| Compound | Symmetry | Case | Method | Remark | Result |
|---|---|---|---|---|---|
| vacancy left by removing one Al atom from the Al/Ru-terminated (211) surface of CsCl-type RuAl | - | ideal cut | RPBE | the same calculation in r2SCAN missed its lab check on pure metals' adatoms; its lowest form is Ru vacancy plus Ru on Al's site; a lower path may exist; uses lower magnetic states in which it wasn't relaxed; this ideal face wouldn't be stable in equilibrium | migration energy perpendicular to [01-1] 2.80 eV; Ea of diffusion ⊥ [01-1], formation energy included, stoichiometric crystal at 300 °C 3.14 eV; hopping barrier across [01-1] measured from the deepest metastable state on the hop path 2.74 eV; ETS − E(unreconstructed defect) for migration across [01-1] 1.94 eV |
| diffusion of the O vacancy along the (10-14) twin boundary in corundum Al2O3 | - | charge +2 | r2SCAN | not checked against measurements; no finite-size charge correction; the two grains differ in potential | barrier height for diffusive migration along [-12-10] 1.04 eV; barrier height for diffusive migration along [-2021] 0.90 eV; lowest activation energy for migration along the boundary minus that in the bulk -0.98 eV |
| TiSi2 | Fddd | Pd migration by the interstitial mechanism, axes a < b < c | RPBE on r2SCAN geometries | not checked against measurements | 3D migration barrier 0.88 eV; E_sol of Pd at the highest saddle point (μ_Pd = E_bulk) 2.86 eV |
| MoSi2 | I4/mmm | Cu migration by the interstitial mechanism | PBEsol on r2SCAN geometries | not checked against measurements | activation energy for migration within the (001) plane 3.24 eV; upper bound on the migration barrier for three-dimensional diffusion 3.73 eV |
| adatom of aluminum on Al3Sc(211) (AuCu3 structure type) with both Al and Sc in the top layer | - | ideal cut, lowest-energy termination | RPBE | the same calculation in r2SCAN missed its lab check on pure metals' adatoms | Em∥, migration barrier in the [01-1] direction 0.70 eV; ΔEf + ΔEm for diffusive transport along [01-1], stoichiometric crystal at 300 °C 0.89 eV; migration energy perpendicular to [01-1] 1.31 eV; Ea of diffusion ⊥ [01-1], formation energy included, stoichiometric crystal at 300 °C 1.50 eV; hopping barrier across [01-1] measured from the deepest metastable state on the hop path 1.11 eV |
| monoclinic hafnium dioxide | P21/c, #14 | palladium diffusing interstitially, path: the lowest for long-range travel within one plane, charge +2 | HSE06 | not checked against measurements | migration energy 3.73 eV; migration volume ΔVm = ∂Em/∂P 11.2 Å3; strain derivative of the migration barrier for biaxial strain in the (001) plane (tensile positive) 168 meV/%; dE_m/dε (uniaxial stress ∥ [100], tensile ε > 0) -22 meV/% |
| diffusion of the Ti self-interstitial along the coherent interface of C54 TiSi2(001) with O-terminated α-quartz SiO2(0001) | - | matched at 1:1 surface cells, rotated by 0.1°, SiO2 strained by -2.9% and -3.4%, with a the shortest axis and c the longest | RPBE | the same calculation in r2SCAN missed its lab check; an idealized interface; metastable, as the host can rebuild around the defect; a path might leave an antisite behind; not relaxed in its magnetic state; may depend on the cell's width | barrier height for diffusive migration along [110] 1.36 eV; in-plane migration barrier perpendicular to [110] 1.36 eV; lowest activation energy for migration along the boundary minus that in the bulk 0.41 eV; migration barrier in the easiest direction minus the bulk's, plus the segregation energy -2.37 eV |
| diffusion of the interstitial O in bulk CsCl-type NiAl | - | - | PBEsol | not checked against measurements | Em 0.15 eV |
| wurtzite AlN | P63mc | As migration by the vacancy mechanism, path: the lowest for long-range travel within one plane, on N's site, paired with a vacancy of N, charge +1 | HSE06 | not checked against measurements | migration energy 5.04 eV |
| diffusion of the Al interstitial or interstitialcy along the Σ5 (210)[001] symmetric tilt grain boundary in diamond-cubic Si | - | charge +1 | r2SCAN | not checked against measurements; no finite-size charge correction | barrier height for diffusive migration along [001] 0.60 eV; barrier height for diffusive migration along [1-20] 1.44 eV |
| tantalum monocarbide | Fm-3m, #225 | vacancy-mediated migration of zinc, on C's site, paired with a vacancy of C | PBEsol on r2SCAN geometries | not checked against measurements; activation energies built on it missed their lab check | 3D migration barrier 3.10 eV; energy of the highest solute–vacancy exchange transition state above the lowest-energy solute–vacancy pair 3.10 eV |
| vacancy left by removing one Rh atom from the Rh/Si-terminated (101) surface of MnP-type RhSi | - | top atoms shifted to the lowest form found in the cut's own cell | PBEsol | the same calculation in r2SCAN missed its lab check on pure metals' adatoms; a lower path may exist | Em∥, migration barrier in the [010] direction 1.91 eV; ΔEf + ΔEm for diffusive transport along [010], stoichiometric crystal at 300 °C 3.16 eV; migration energy perpendicular to [010] 2.90 eV; Ea of diffusion ⊥ [010], formation energy included, stoichiometric crystal at 300 °C 4.15 eV |
| diffusion of the interstitial N in bulk CsCl-type IrAl | - | - | RPBE | not checked against measurements | Em 0.44 eV |
| Al vacancy on Al/Lu-terminated C15 Al2Lu(110) | - | ideal cut, lowest-energy termination | r2SCAN | this method missed its lab check on pure metals' adatoms; its lowest form is Al vacancy plus Al on Lu's site plus Lu on Al's site; uses lower magnetic states in which it wasn't relaxed; a lower electronic state may exist; this ideal face wouldn't be stable in equilibrium | Em∥, migration barrier in the [-110] direction 1.00 eV; ΔEf + ΔEm for diffusive transport along [-110], stoichiometric crystal at 300 °C 1.78 eV; migration energy in the [-110] direction referenced to the lowest metastable state on the path 0.90 eV |
| zinc(II) oxide | - | zinc-vacancy-assisted migration of zinc-site magnesium, path: the lowest for long-range travel within one plane, charge -2 | HSE06 | not checked against measurements | migration energy 1.07 eV |
| zirconium mononitride | Fm-3m, #225 | vacancy-mediated migration of titanium, on Zr's site, paired with a vacancy of Zr | optB86b-vdW on r2SCAN geometries | not checked against measurements; activation energies built on it missed their lab check | 3D migration barrier 4.03 eV; energy of the highest solute–vacancy exchange transition state above the lowest-energy solute–vacancy pair 3.51 eV |
| Nb4N3 | I4/mmm | Co migration by the vacancy mechanism, on Nb's site, paired with a vacancy of Nb | PBEsol on r2SCAN geometries | not checked against measurements; a lower path may be missing; activation energies built on it missed their lab check | activation energy for migration within the (001) plane 2.83 eV; upper bound on the migration barrier for three-dimensional diffusion 3.19 eV; energy of the highest solute–vacancy exchange transition state above the lowest-energy solute–vacancy pair 0.83 eV |
| Al3 Hf1 | I4/mmm, #139 | Al_Hf-V_Hf pair, D022 structure | RPBE | the same calculation in r2SCAN missed its lab check on diffusion in compounds; its lowest form is 2 × Hf vacancy plus Al interstitial | migration barrier in the basal plane 2.80 eV; activation energy for diffusion in the basal plane (formation + migration), stoichiometric crystal at 300 °C 6.25 eV; in-plane (basal) migration barrier Em (reference: lowest metastable intermediate on the path) 2.49 eV; c-axis migration barrier 4.31 eV; c-axis diffusion activation energy Q, E_f + Em, stoichiometric composition at 300 °C 7.76 eV; migration barrier along the c axis relative to the lowest metastable state on the path 4.00 eV |
| Ta2N | P-31m | Cu migration by the interstitial mechanism | HSE06 on r2SCAN geometries | not checked against measurements; a hybrid on so coarse a k-mesh is unreliable in a metal | activation energy for migration within the (001) plane 1.83 eV |
| diffusion of the interstitial C in bulk CsCl-type RhAl | - | - | PBEsol | not checked against measurements | Em 0.53 eV |
| metallic rhodium | - | rhodium-vacancy-assisted migration of rhodium-site tantalum, path: the lowest for long-range travel | r2SCAN | - | migration energy 1.90 eV |
| NbN | P-6m2 | Al migration by the vacancy mechanism, on Nb's site, paired with a vacancy of Nb | HSE06 on r2SCAN geometries | not checked against measurements; a hybrid on so coarse a k-mesh is unreliable in a metal; activation energies built on it missed their lab check | activation energy for migration within the (001) plane 2.61 eV |
| cobalt disilicide | Fm-3m, #225 | Si_Co-V_Co pair | PBEsol | the same calculation in r2SCAN missed its lab check on diffusion in compounds | migration energy 2.04 eV; diffusion activation energy Q, E_f + Em, stoichiometric composition at 300 °C 3.42 eV |
| diffusion of the pair of substitutional Cu and a vacancy on N sites along the Σ3 (112)[1-10] symmetric tilt grain boundary in rock-salt TiN | - | - | r2SCAN | not checked against measurements; a path might leave an antisite behind | barrier height for diffusive migration along [11-1] 5.13 eV; lowest activation energy for migration along the boundary minus that in the bulk -0.24 eV; migration barrier in the easiest direction minus the bulk's, plus the segregation energy -4.37 eV |